an arsenic vacancy with F added, close to the interface between Al2O3 and Ga-terminated GaAs(001) (GaAs side, 1.7 Å from interface 1, i.e. the upper (001) face of GaAs with cation termination meeting Al2O3) was studied in HISS (remark: one site in one model; a metastable level in HSE06; includes a wider rearrangement of the stack; its depth differs with its charge; the same calculation in HSE06 missed its lab check), where its thermodynamic charge-state transition energy (-1/-2) from the valence band top of GaAs equals 0.90 eV.